Calculated properties

Crystal & Symmetry & Functional & Atomic volume [Å³ per atom] \\
\hline
RuIn15Sb16 & I-4m2 & r2SCAN+rVV10 & 34.0 \\